Crystal	Symmetry	Theory	Energy above the ground-state hull [meV per atom]	E_coh [eV atom⁻¹]	ρ_calc [g/cc]	Formation energy with SOC [eV atom⁻¹]
BiCsGeTe3	P21/m	r2SCAN+rVV10	21	2.99	5.66	-0.463